{"formula": "Cd₁₄GeTe₁₆(001)", "sg": "P4̄2m", "xc": "r2SCAN+rVV10", "surface energy [J/m^2]": 0.48}